Q: What does r²SCAN give for Cd substituting for Al (site 2 of 2) in ScAlN2 (P2/m) (1 in 6)?
A: The unit-cell edge length a is 5.312 angstrom, the b-axis lattice constant is 3.078 angstrom, the lattice parameter c is 7.559 angstrom, the mean dopant-site bond length (CN = 6) is 2.256 angstrom and the relative change in volume per atom is 4.171 %.

Q: What does MACE-MPA-0 (machine-learned potential) give for a zirconium substitutional on hafnium (Zr_Hf) (site 2 of 2) in SrHf₃As₄ (P6₃/mmc) (substitution level 1/18)?
A: The substitution energy E_sub is -0.25 eV.

Task: estimate the r2SCAN+D3(BJ) result for VOBr2 (Immm).
Answer: V/N 20.9 Å3/atom

Task: estimate the HSE06 result for the (110) facet of RuFeIr₄ (Pmmm) (6.5 Å thin film).
Answer: average DOS within approximately ±0.2 eV of the Fermi level 0.643 states/eV per atom, spin polarization near EF 1.00 % and highest spin magnetic moment among all atomic sites 3.522 μ_B